Computed values

- aqueous conversion of [Cd(CH2N5)2(H2O)4] (distorted octahedral, singlet, ligand bound by 2 ring N) to [Cd(CH2N5)2(H2O)2] (tetrahedral, singlet, ligand bound by 2 ring N), balanced by liquid water; ligand, in any protonation state: 5-aminotetrazolate: PBE0-D3(BJ)/SMD//B3LYP-D4 with no outer waters (remark: not checked against measurements) standard Gibbs energy change at 25 °C 8.2 kJ/mol
- the aqueous conversion of [TeF3(OH)] (seesaw, singlet) to [TeF3(OH)(H2O)2] (pentagonal pyramidal, singlet), balanced by liquid water: ωB97M-V/SMD//B3LYP-D4 with no outer waters (remark: not checked against measurements) standard Gibbs energy change at 25 °C 23.7 kJ/mol
- the aqueous conversion of [Au(C10H13N2O8)(OH)]⁻ (square planar, singlet, ligand bound by 1 amine N and 2 carboxyl O, protonated at carboxyl O) to [Au(C10H12N2O8)]⁻ (square planar, singlet, ligand bound by 2 amine N and 2 carboxyl O), balanced by liquid water; ligand, in any protonation state: ethylenediaminetetraacetate: ωB97M-V/SMD//B3LYP-D4 with 12 explicit outer waters and a learned potential's vibrations (remark: not checked against measurements; unsure by about 10 kJ/mol) standard Gibbs energy change at 25 °C 33.0 kJ/mol
- the aqueous conversion of [Sn(NO3)2(H2O)2] (roughly pentagonal pyramidal, singlet, ligand bound by 4 O) to [Sn(NO3)2(H2O)] (seesaw, singlet, ligand bound by 3 O), balanced by liquid water; ligand, in any protonation state: nitrate: ωB97M-V/SMD//B3LYP-D4 with no outer waters (remark: not checked against measurements) standard Gibbs energy change at 25 °C -3.6 kJ/mol
- aqueous conversion of [Ce(H2PO4)2(H2O)6]⁺ (square antiprismatic, doublet, ligand bound by 2 phosphoryl O, protonated at phosphoryl O ×4) to [Ce(H2PO4)2(H2O)7]⁺ (tricapped trigonal prismatic, doublet, ligand bound by 2 phosphoryl O, protonated at phosphoryl O ×4), balanced by liquid water; ligand, in any protonation state: phosphate: r2SCAN-D4/SMD//B3LYP-D4 with no outer waters (remark: not checked against measurements; Ce's f orbital was held fixed, which can move it by several kJ/mol) standard Gibbs energy change at 25 °C 2.3 kJ/mol
- aqueous conversion of [La(C2H5O7P2)(H2O)5] (dodecahedral, singlet, ligand bound by 3 phosphoryl O, protonated at alcohol O and phosphoryl O) to [La(C2H5O7P2)(H2O)6] (square antiprismatic, singlet, ligand bound by 2 phosphoryl O, protonated at alcohol O and phosphoryl O), balanced by liquid water; ligand, in any protonation state: 1-hydroxyethane-1,1-diphosphonate: ωB97M-V/SMD//B3LYP-D4 with 12 explicit outer waters and a learned potential's vibrations (remark: not checked against measurements; unsure by about 10 kJ/mol) standard Gibbs energy change at 25 °C 1.0 kJ/mol
- aqueous conversion of [Ti(C6H6O7)(OH)(H2O)2] (distorted octahedral, doublet, ligand bound by 1 alcohol OH and 2 carboxyl O, protonated at carboxyl O and coordinated alcohol O) to [Ti(C6H5O7)(H2O)4] (pentagonal bipyramidal, doublet, ligand bound by 1 alcohol O and 2 carboxyl O, protonated at carboxyl O), balanced by liquid water; ligand, in any protonation state: citrate: ωB97M-V/SMD//B3LYP-D4 with no outer waters (remark: not checked against measurements) standard Gibbs energy change at 25 °C 17.7 kJ/mol
- aqueous conversion of [Ce(C2O4)3(H2O)2]³⁻ (distorted dodecahedral, doublet, ligand bound by 6 carboxyl O) to [Ce(C2O4)3(H2O)]³⁻ (capped octahedral, doublet, ligand bound by 6 carboxyl O), balanced by liquid water; ligand, in any protonation state: oxalate: ωB97M-V/SMD//B3LYP-D4 with no outer waters (remark: not checked against measurements) standard Gibbs energy change at 25 °C 8.6 kJ/mol
- the aqueous conversion of [Zr(H3SiO4)(OH)2(H2O)3]⁺ (distorted octahedral, singlet, ligand bound by 1 O, protonated at O ×3) to [Zr(H3SiO4)(OH)2(H2O)5]⁺ (dodecahedral, singlet, ligand bound by 1 O, protonated at O ×3), balanced by liquid water; ligand, in any protonation state: silicate: LC-ωPBE-D3(BJ)/SMD//B3LYP-D4 with no outer waters (remark: not checked against measurements) standard Gibbs energy change at 25 °C 51.0 kJ/mol
- aqueous conversion of [Cu(C10H8N2)(H2O)4]²⁺ (octahedral, doublet, ligand bound by 2 ring N) to [Cu(C10H8N2)(H2O)3]²⁺ (square pyramidal, doublet, ligand bound by 2 ring N), balanced by liquid water; ligand, in any protonation state: 2,2′-bipyridine: LC-ωPBE-D3(BJ)/SMD//B3LYP-D4 with no outer waters (remark: not checked against measurements) standard Gibbs energy change at 25 °C 0.7 kJ/mol
- the aqueous conversion of [TiCl5(H2O)]²⁻ (octahedral, doublet) to [TiCl5]²⁻ (trigonal bipyramidal, doublet), balanced by liquid water: LC-ωPBE-D3(BJ)/SMD//B3LYP-D4 with no outer waters (remark: not checked against measurements) standard Gibbs energy change at 25 °C 11.0 kJ/mol
- the aqueous conversion of [Zr(C2H4NO2)(OH)(H2O)4]²⁺ (pentagonal bipyramidal, singlet, ligand bound by 1 O on N and 1 carbonyl O, protonated at amide N) to [Zr(C2H4NO2)(OH)(H2O)5]²⁺ (dodecahedral, singlet, ligand bound by 1 O on N and 1 carbonyl O, protonated at amide N), balanced by liquid water; ligand, in any protonation state: acetohydroxamate: ωB97M-V/SMD//B3LYP-D4 with 12 explicit outer waters and a learned potential's vibrations (remark: not checked against measurements; unsure by about 10 kJ/mol) standard Gibbs energy change at 25 °C 6.0 kJ/mol
- the aqueous conversion of [CrO3(C2H4O2)] (tetrahedral, singlet, ligand bound by 1 carboxyl O, protonated at carboxyl O) to [CrO2(C2H3O2)(OH)] (tetrahedral, singlet, ligand bound by 1 carboxyl O), balanced by liquid water; ligand, in any protonation state: acetate: r2SCAN-D4/SMD//B3LYP-D4 with no outer waters (remark: not checked against measurements) standard Gibbs energy change at 25 °C 0.4 kJ/mol
- the aqueous conversion of [Cd(C5H7O2)(OH)(H2O)2] (distorted trigonal bipyramidal, singlet, ligand bound by 2 carbonyl O) to [Cd(C5H7O2)(OH)] (trigonal planar, singlet, ligand bound by 2 carbonyl O), balanced by liquid water; ligand, in any protonation state: acetylacetonate: r2SCAN-D4/SMD//B3LYP-D4 with no outer waters (remark: not checked against measurements) standard Gibbs energy change at 25 °C 19.3 kJ/mol
- aqueous conversion of [La(C4H3O6)(H2O)6] (tricapped trigonal prismatic, singlet, ligand bound by 1 alcohol O, 1 alcohol OH and 1 carboxyl O, protonated at coordinated alcohol O) to [La(C4H3O6)(H2O)5] (dodecahedral, singlet, ligand bound by 1 alcohol O, 1 alcohol OH and 1 carboxyl O, protonated at coordinated alcohol O), balanced by liquid water; ligand, in any protonation state: L-tartrate: LC-ωPBE-D3(BJ)/SMD//B3LYP-D4 with no outer waters (remark: not checked against measurements) standard Gibbs energy change at 25 °C -7.4 kJ/mol
- aqueous conversion of [Cu(C6H8N3O2)(H2O)4]⁺ (octahedral, doublet, ligand bound by 1 amine N and 1 ring N, protonated at ring N) to [Cu(C6H8N3O2)(H2O)3]⁺ (square pyramidal, doublet, ligand bound by 1 amine N and 1 ring N, protonated at ring N), balanced by liquid water; ligand, in any protonation state: L-histidinate: LC-ωPBE-D3(BJ)/SMD//B3LYP-D4 with no outer waters (remark: not checked against measurements) standard Gibbs energy change at 25 °C 0.5 kJ/mol
- the aqueous conversion of [Zr(C3H4O3)(H2O)6]²⁺ (square antiprismatic, singlet, ligand bound by 1 alcohol O and 1 carboxyl O) to [Zr(C3H5O3)(OH)(H2O)5]²⁺ (dodecahedral, singlet, ligand bound by 1 alcohol OH and 1 carboxyl O, protonated at coordinated alcohol O), balanced by liquid water; ligand, in any protonation state: L-lactate: ωB97M-V/SMD//B3LYP-D4 with no outer waters (remark: not checked against measurements) standard Gibbs energy change at 25 °C 7.4 kJ/mol
- aqueous conversion of [Ti(C2H8O7P2)(OH)2(H2O)2]²⁺ (octahedral, singlet, ligand bound by 2 phosphoryl O, protonated at alcohol O and phosphoryl O ×4) to [Ti(C2H7O7P2)(OH)(H2O)3]²⁺ (octahedral, singlet, ligand bound by 2 phosphoryl O, protonated at alcohol O and phosphoryl O ×3), balanced by liquid water; ligand, in any protonation state: 1-hydroxyethane-1,1-diphosphonate: r2SCAN-D4/SMD//B3LYP-D4 with no outer waters (remark: not checked against measurements) standard Gibbs energy change at 25 °C -10.9 kJ/mol
- the aqueous conversion of [Au(C3H3O4)(H2O)3]²⁺ (square planar, singlet, ligand bound by 1 carboxyl O, protonated at carboxyl O) to [Au(C3H4O4)(OH)(H2O)2]²⁺ (square planar, singlet, ligand bound by 1 carboxyl O, protonated at carboxyl O ×2), balanced by liquid water; ligand, in any protonation state: malonate: ωB97M-V/SMD//B3LYP-D4 with no outer waters (remark: not checked against measurements) standard Gibbs energy change at 25 °C 9.5 kJ/mol
- aqueous conversion of [In(C6H6O7)(H2O)4]⁺ (pentagonal bipyramidal, singlet, ligand bound by 1 alcohol OH and 2 carboxyl O, protonated at carboxyl O and coordinated alcohol O) to [In(C6H6O7)(H2O)4]⁺ (octahedral, singlet, ligand bound by 1 alcohol O and 1 carboxyl O, protonated at carboxyl O ×2), ligand, in any protonation state: citrate: PBE0-D3(BJ)/SMD//B3LYP-D4 with no outer waters (remark: not checked against measurements) standard Gibbs energy change at 25 °C -22.0 kJ/mol
- aqueous conversion of [Sn(HSO4)(SO4)(OH)(H2O)3] (octahedral, singlet, ligand bound by 2 sulfuryl O, protonated at sulfuryl O) to [Sn(HSO4)2(OH)2(H2O)2] (octahedral, singlet, ligand bound by 2 sulfuryl O, protonated at sulfuryl O ×2), balanced by liquid water; ligand, in any protonation state: sulfate: ωB97M-V/SMD//B3LYP-D4 with no outer waters (remark: not checked against measurements) standard Gibbs energy change at 25 °C 8.7 kJ/mol
- aqueous conversion of [GeF(OH)(H2O)2] (seesaw, singlet) to [GeF(OH)] (bent, singlet), mass-balanced with liquid-phase water: ωB97M-V/SMD//B3LYP-D4 with no outer waters (remark: not checked against measurements) standard Gibbs energy change at 25 °C -1.8 kJ/mol
- aqueous conversion of [La(H3SiO4)(OH)(H2O)6]⁺ (square antiprismatic, singlet, ligand bound by 1 O, protonated at O ×3) to [La(H3SiO4)(OH)(H2O)4]⁺ (octahedral, singlet, ligand bound by 1 O, protonated at O ×3), balanced by liquid water; ligand, in any protonation state: silicate: ωB97M-V/SMD//B3LYP-D4 with no outer waters (remark: not checked against measurements) standard Gibbs energy change at 25 °C 16.9 kJ/mol
- aqueous conversion of [Bi(C2H8N2)(OH)(H2O)4]²⁺ (distorted pentagonal bipyramidal, singlet, ligand bound by 2 amine N) to [Bi(C2H8N2)(OH)(H2O)2]²⁺ (square pyramidal, singlet, ligand bound by 2 amine N), balanced by liquid water; ligand, in any protonation state: ethylenediamine: r2SCAN-D4/SMD//B3LYP-D4 with no outer waters (remark: not checked against measurements) standard Gibbs energy change at 25 °C -12.2 kJ/mol